HSE06 (partly with r2SCAN force constants) + T-matrix and Boltzmann transport run on 3C-SiC, Ga_{C} defect, charge state +1, 2 unpaired electrons, free-carrier scattering neglected, defect concentration 1 × 10²⁰ cm⁻³ (remark: the same calculation in r2SCAN missed its lab check on dopants that give free carriers; leaves out scattering by the defect's spin or reorientation; may not be converged in the phonon mesh; rough, as its electronic state depends on the k-points) finished: lattice thermal conductivity at room temperature with defect scattering from the mass difference only = 251 W/(m·K)
r2SCAN ΔSCF on r2SCAN+rVV10 geometries run on hydroxylated wurtzite ZnO(0001) (5.6 bridging OH/nm²), surface O atom (bonded to Zn, and to B of the adsorbate; accepting an H bond from O; 0.5 Å above the adsorbate-free surface's top heavy atom) beside intact adsorbed BCl3, adsorbed at a surface density of 0.92 × 10¹⁴ per cm² (remark: its lab check passed, but had no case like this; the slab has an unscreened polarization field; the slab's own field lowers the top's lines by roughly 0.2 eV against the substrate's; at best metastable, as a reacted form is lower; a bond of the surface opens) finished: E_B(O 1s) (adsorbate-free surface E_vac = 0, calibrated to one experimental line) = 533.65 eV, O 1s core-level shift with respect to the substrate line = 0.38 eV, O 1s XPS shift due to initial-state effects, measured from the substrate's own peak = -0.60 eV
binary-encounter-Bethe (BEB) theory on G0W0 levels//ωB97X-D3(BJ) run on gaseous CHF2CF2CH2F, name: 1,1,2,2,3-pentafluoropropane (remark: not checked against measurements) finished: k_ion (Maxwellian electrons, k_BT = 2 eV) = 3.2e-17 m³/s, k_ion (Maxwellian electrons, k_BT = 3 eV) = 5.1e-16 m³/s, k_ion (Maxwellian electrons, k_BT = 5 eV) = 5.8e-15 m³/s, k_ion (Maxwellian electrons, k_BT = 10 eV) = 4.7e-14 m³/s
r2SCAN on r2SCAN+rVV10 geometries run on bare, unpassivated (001) surface of the C54 polymorph of TiSi2, surface Si atom (bonded to Si and 4 Ti, and to 2 C and Co of the adsorbate; level with the adsorbate-free surface's top heavy atom) beside intact adsorbed dicobalt hexacarbonyl tert-butylacetylene, adsorbed at a surface density of 0.64 × 10¹⁴ per cm² (remark: the thin slab distorts; the surface is metastable, as it has a lower form; partly dissociated, with a bond stretched by over 18%) finished: ground-state q_Bader(Si) = 0.55 e, atoms-in-molecules (AIM) charge on Si with the core vacancy present and its charge counted = -0.33 e
r2SCAN run on SiGe (F-43m) with a substitutional oxygen concentration of 1.5×10²¹ cm⁻³ (6.25% of the silicon sublattice), ordered alloy, periodic array of neutral dopants, at the undoped r2SCAN lattice, site symmetry mm2, no spin-orbit coupling (remark: not checked against measurements; the host is distorted throughout the cell; another form is close in energy, and other methods may prefer it; its carriers are neither clearly free nor bound) finished: shift on doping of the fourth-lowest level into which the valence band edge splits = 0.717 eV, spectral weight of the fourth-lowest level into which the valence band edge splits = 15 %
r2SCAN+rVV10 on rev-vdW-DF2 geometries run on pristine GaN(10-10), ordered monolayer of the amine C12H27N (R-NH2 → RNH2*, R = dodecyl), molecular coverage 2.43 nm⁻², 2 per periodic cell (remark: not checked against measurements; protons moved, so the layer isn't quite the equation's product) finished: per-molecule reaction energy ΔE_r (from the uncoated surface and gaseous reactant, ΔE_r < 0 favorable) = -2.99 eV
HSE06 run on zinc-blende GaP [F-43m], As on Ga's site, net spin 0 μB at charge 0 and 1 μB at charge -1 finished: offset ΔQ of the potential energy curve minima for charge states 0 and -1 = 5.19 amu^½ Å, maximum displacement of any atom between the q = 0 and q = -1 geometries = 0.55 Å
r2SCAN+rVV10 run on O3 on H-terminated Ge(111), all top-layer Ge dangling bonds capped by H, undissociated, 0.80 molecules/nm² (remark: not checked against measurements; at best metastable, as a reacted form is lower in r2SCAN+rVV10) finished: adsorbate binding energy E_b (more negative = stronger binding) = -0.80 eV
DD-PBE0 run on molecular N2 interstitial defect in amorphous InZnO (In/Zn = 1/5) (remark: a learned potential made the glass; not checked against measurements; a lower hop is often missed; one hop doesn't show how mobile it is) finished: site-to-site standard deviation of the lowest activation energy for a single N2 hop (sites beside voids, charge 0) = 0.48 eV
r2SCAN run on amorphous InGaZnO4 (a-InGaZnO4), O atom (bonded to 1 In, 1 Ga and 1 Zn; 3.99 Å from the defect) at an O vacancy with one H 4.1 Å away (charge -1; as H on metal; the missing O was bonded to 2 Ga and 1 Zn; the metals nearest to the vacant site are In at 2.0 Å, In at 2.1 Å, In at 2.4 Å, Ga at 2.8 Å and Ga at 3.5 Å) (remark: such values missed their lab check; a learned potential made the glass; it may ionize in a larger cell; metals trap two of the electrons, and in HSE06 such forms are almost never as stable as charge +1) finished: C_Q(¹⁷O) = 4.80 MHz, η (EFG) = 0.43
BEEF-vdW on rescaled rev-vdW-DF2 geometries run on outward fluorine transport at the (100)-oriented copper surface, the most weakly bound atom of an adsorbed layer of 5.1 F atoms/nm² (3 per cell), with the others left on the surface, from its most stable site 2.15 to 4.3 Å deep to that on the surface (remark: not checked against measurements; metastable, as a structure with another adatom moved lies lower; a lower route may have been missed; a lower minimum on the inner side makes the barrier from there higher; the saddle leads to a state with another adatom moved) finished: overall activation barrier E_a (not ZPE-corrected) = 0.20 eV
transition-state theory on r2SCAN+rVV10 run on β-Si3N4(0001) with a mixed termination of 6.0 OH nm⁻² and 6.0 NH nm⁻², etch step (*N)Si(OH)3 + H2O(g) → *NH + Si(OH)4(g) (H2O breaking the last Si-N back bond; once the site has reacted with 2 H2O), supercell cross-section 1.50 nm² (remark: this method missed its lab check on barriers; the reference surface relaxed to a lower form; the surface is metastable, as it has a lower form) finished: base-10 logarithm of the reaction rate in s⁻¹ per unoccupied site, starting from the gaseous reactant at 1 Torr and 25 °C = -18.1, base-10 logarithm of the reaction rate in s⁻¹ per unoccupied site, starting from the gaseous reactant at 1 Torr and 250 °C = -9.7, base-10 logarithm of the reaction rate in s⁻¹ per unoccupied site, starting from the gaseous reactant at 1 Torr and 600 °C = -5.1, decadic logarithm of the barrier-crossing rate constant in s⁻¹ from the adsorbed state at 25 °C = -17.8, decadic logarithm of the barrier-crossing rate constant in s⁻¹ from the adsorbed state at 250 °C = -4.9, decadic logarithm of the barrier-crossing rate constant in s⁻¹ from the adsorbed state at 600 °C = 2.0
harmonic transition-state theory on rev-vdW-DF2 run on SiH2N(CH3)2–H bond-breaking step SiH3N(CH3)2* → SiH2N(CH3)2* + H* on Si-terminated NiSi2(111) with 1.7 PF3 nm⁻² preadsorbed, cell cross-section 1.15 nm^2 (remark: this method missed its lab check on clean surfaces' barriers; the barrier may be too high, as the path starts above the reactants' lowest state; the saddle has no imaginary mode on a rigid slab; any barrier to entering the layer is left out; may be too fast, as any rise to the separated fragments isn't counted) finished: log10 of the reactive uptake coefficient at 300 °C, excluding site blocking by the layer = -0.1
HSE06 (relaxed in HSE06) run on hydrogen interstitial (H_i) in amorphous In-Ge oxide with In:Ge = 5:1, sample mean (remark: a learned potential made the glass; not checked against measurements; the RPA puts such levels lower in energy; some of its traps are shallow in r2SCAN, and may ionise in a larger cell) finished: trap depth below E_C of the (+1/-1) level, with the energetically preferred site taken for each charge = -0.74 eV
HSE06 run on zinc-blende CdTe [F-43m], Cr on Cd's site, with the pure elements as reservoirs (remark: a hybrid suits this metal reservoir poorly; not checked against measurements) finished: formation energy for E_F in the middle of the band gap = 0.71 eV, equilibrium charge state for a mid-gap Fermi level = 0.00 e, E_f(q = +1, E_F = E_VBM) = 0.68 eV, E_f(q = 0, E_F = E_VBM) = 0.71 eV, E_f(q = -1, E_F = E_VBM) = 2.00 eV
HSE06 on r2SCAN+rVV10 geometries run on P42/nmc tetragonal ZrO2 containing 6.25% silicon and 6.25% cerium on the metal sites, relaxed lattice parameters and positions (zero stress), one Zr28Si2Ce2O64 SQS, no configurational averaging (remark: the same calculation in r2SCAN+rVV10 missed its lab check) finished: ΔE vs. Pca2_1 = -94.0 meV per formula unit
r2SCAN run on amorphous ternary oxide containing indium and gallium in a mole ratio of 1 to 5, Ga atom (bonded to 5 O; 3.34 Å from the defect) at an O vacancy holding one H (charge +1; as H on metal; the missing O was bonded to 3 Ga; nearest metals Ga at 1.9 Å, Ga at 2.1 Å, Ga at 2.4 Å, Ga at 3.4 Å and Ga at 3.6 Å) (remark: not checked against measurements; a learned potential made the glass; includes a lasting rearrangement of the glass; without the cell's charged background, about 0.2 eV higher per unit of positive charge; with the core hole its sign may differ) finished: initial-state Ga 1s core-level shift (CLS) from the mean Ga binding energy in the defect-free film = -0.09 eV, initial-state ΔBE(Ga 1s) vs. the same atom without the defect = -0.27 eV
r2SCAN run on amorphous ternary oxide containing gallium and zinc in a mole ratio of 5 to 1, Ga atom (bonded to 4 O; to 5 O without the defect; 2.42 Å from the defect) at an O vacancy (charge +2; the missing O was bonded to 3 Ga and 1 Zn; nearest metals Zn at 2.3 Å, Ga at 2.4 Å, Ga at 2.5 Å, Ga at 2.6 Å and Ga at 3.2 Å) (remark: not checked against measurements; a learned potential made the glass; includes a lasting rearrangement of the glass; without the cell's charged background, about 0.2 eV higher per unit of positive charge; with the core hole its sign may differ) finished: initial-state Ga 1s core-level shift (CLS) from the mean Ga binding energy in the defect-free film = 0.74 eV, initial-state ΔBE(Ga 1s) vs. the same atom without the defect = 0.22 eV
r2SCAN run on interfacial N dangling bond backed by three Ga, with F added, in Al2SiO5/GaN(0001), 1.2 Å deep in GaN, interface 2, N-face (000-1) GaN/Al2SiO5 (remark: one site in one model; shallow levels aren't counted; a lower structure may be missing; the passivant doesn't stay bonded at the defect; the defect moves or rebonds away from this site; the carrier is trapped on other atoms nearby; its depth differs with its charge) finished: stable charge state q at E_F = E_V (GaN) = 1 e, favored charge state under n-type-limit conditions, E_F = E_C of GaN = -2 e
r2SCAN run on interstitial O in amorphous Ga-Zn oxide (Ga:Zn = 1:2), charge -2, as an oxide ion, with O bonded to Zn at 1.83 Å, Zn at 1.97 Å, Zn at 2.01 Å (remark: a learned potential made the glass) finished: highest harmonic frequency from a partial Hessian of the defect atoms only = 624 1/cm, net charge on that O (Bader partitioning) = -1.29 e
rev-vdW-DF2 run on Si2H6/Al(111), clean surface, undissociated, 0.91 molecules/nm² (remark: the same calculation in r2SCAN+rVV10 missed its lab check) finished: adsorbate binding energy E_b (more negative = stronger binding) = -0.32 eV
ωB97M-V/C-PCM//B3LYP-D4 run on Hf–O bond cleavage in Hf(OH)3-OHf(OH)3 (a cluster model of HfO2) by HF2⁻ in aqueous solution, pathway with the entering group first bound to the metal, at 1 M etchant with 3 more explicit waters (remark: this method missed its lab check; includes the metal's uptake of water; the metal may hold too few waters; forms with a further bridge, which can be much lower, were left out) finished: relative Gibbs energy of the post-reaction complex (25 °C, separated reactants as zero) = -224.2 kJ/mol
rev-vdW-DF2 run on Si0.5Ge0.5(100), with OH on each dimer's Si and H on its Ge, on alternate sides of the row, band of the symmetric Si-C stretch of CH3 bonded to Si (mixed with the symmetric Si-O stretch of O bonded to two Si; the lower in wavenumber of 2 such; one mode per cell) at the reacting site after the step O-H* + SiMe3(NMe2) → O-SiMe3* + HNMe2, supercell cross-section 1.2 nm² (remark: one random arrangement of the alloy; the product may have lower forms) finished: ω_harm = 551 1/cm
r2SCAN run on amorphous In-Ga-Zn oxide (In:Ga:Zn = 3:1:1), Ga atom (bonded to 4 O; 3.14 Å from the defect) at interstitial H (charge -1; as H on metal; nearest metals Zn at 1.7 Å, In at 1.8 Å, Zn at 2.8 Å, Ga at 3.1 Å and In at 3.2 Å) (remark: not checked against measurements; a learned potential made the glass; usually not the lowest form at this charge; without the cell's charged background, about 0.2 eV higher per unit of positive charge; with the core hole its sign may differ) finished: initial-state Ga 1s core-level shift (CLS) from the mean Ga binding energy in the defect-free film = 0.20 eV, initial-state ΔBE(Ga 1s) vs. the same atom without the defect = 0.00 eV
r2SCAN run on amorphous In2O3 (a-In2O3), O atom (bonded to 3 In; 3.35 Å from the defect) at interstitial H (charge +1; as a hydroxyl; nearest metals In at 2.5 Å, In at 2.6 Å, In at 2.6 Å, In at 3.0 Å and In at 3.4 Å) (remark: such values missed their lab check; a learned potential made the glass) finished: C_Q(¹⁷O) = 6.02 MHz, η (EFG) = 0.22
ωB97M-V//ωB97X-D3(BJ) run on gas-phase dissociative ionization e⁻ + Cu(nacnac)(NCMe) → Cu(NCMe)⁺ + nacnac + 2 e⁻, NCMe: acetonitrile, nacnac: N,N'-dimethyl-2,4-pentanediiminato (remark: not checked against measurements) finished: E_th (thermochemical, 0 K) = 9.38 eV
RPBE ΔSCF on r2SCAN+rVV10 geometries run on O-covered Ir(111) (0.25 ML, fcc sites, 2×2), Cl atom (in Cl4Nb; bonded to Nb, and to Ir of the surface; Cl-Nb 2.82 Å, Cl-surface Ir 2.41 Å) of reacted NbCl5 (split into Cl4Nb (on Ir and O) and Cl (on Ir)), adsorbed at a surface density of 0.98 × 10¹⁴ per cm² (remark: its lab check passed, but had no case like this; other products may be lower) finished: Cl 2p3/2 binding energy (referenced to the Fermi level, calibrated to one measured line) = 197.55 eV
r2SCAN+rVV10 run on Ba-doped polar orthorhombic HfO2 (Pca2₁) with Ba on 6.25% of cation sites and charge-compensating vacancies on 3.12% of O sites, epitaxial constraint: polar phase (001), biaxial strain -2%, orientation of lowest energy for this phase, 1 SQS, Hf30Ba2O62 finished: unit-cell volume per cation site = 33.65 Å^3, half the trace of the in-plane stress tensor (tensile positive) = -0.9 GPa
PBE0-D3(BJ)/SMD//B3LYP-D4 with 12 explicit outer waters run on the aqueous half-reaction [Ce(SO4)(H2O)7]²⁺ + e⁻ ⇌ [Ce(SO4)(H2O)7]⁺, ligand, in any protonation state: sulfate (remark: the method's mean absolute error on like measurements is 0.19 V) finished: standard reduction potential E° versus the standard hydrogen electrode = 2.11 V
HSE06-D3(BJ)//r2SCAN+rVV10 run on (0001)-oriented SiO2 in the α-quartz phase with an uncovered, siloxane-bridged surface, reaction SiH2(NEt2)2 → SiH2(NEt2)* + NEt2* (dissociative adsorption), slab area 1.44 nm² per cell (remark: not checked against measurements) finished: adsorption energy E_ads of the reactant (negative = exothermic) = -0.71 eV
ωB97M-V//ωB97X-D3(BJ) run on the gas-phase protolysis HfI4 + CH3SH → Hf(CH3S)I3 + HI (remark: this method missed its lab check on transition metals' reaction enthalpies) finished: enthalpy change from reactants to products at 298 K = 44.1 kJ/mol, Gibbs free energy change for the reaction at 100 °C and 1 bar = 44.4 kJ/mol, Gibbs free energy change for the reaction at 200 °C and 1 bar = 44.4 kJ/mol, Gibbs free energy change for the reaction at 300 °C and 1 bar = 44.3 kJ/mol, Gibbs free energy change for the reaction at 400 °C and 1 bar = 44.0 kJ/mol
PBE0-D3(BJ)//ωB97X-D3(BJ) run on gas-phase oxidative addition Mo(EtCp)2 + HI → MoH(EtCp)2I (remark: the same calculation in ωB97M-V missed its lab check on transition metals' reaction enthalpies) finished: enthalpy change from reactants to products at 298 K = -196.3 kJ/mol